Computed values

Ca<sub>2</sub>PbSnTe<sub>4</sub> (space group #119) by r²SCAN+rVV10 → formation energy -1.1 eV per atom
La2MgO4 (space group Cmce), (001) surface by DFT (r2SCAN) → surface energy 1.1 J/m²
tetragonal spinel CoMn<sub>2</sub>O<sub>4</sub> by Boltzmann equation in r²SCAN (remark: without scattering by electrons or spins) → ratio of the best direction's lattice thermal conductivity to the worst's at 300 K by the Boltzmann equation in r2SCAN 1.62, lattice thermal conductivity in r2SCAN at 300 K in the worst direction 10.6 W/(m K), mean lattice thermal conductivity at 300 K by the Boltzmann equation in r2SCAN 15.06 W/(m K)
Zr<sub>2</sub>TiC<sub>3</sub> (space group #164) by isotropic Eliashberg theory in r²SCAN → superconducting temperature by isotropic Eliashberg theory 0.0 K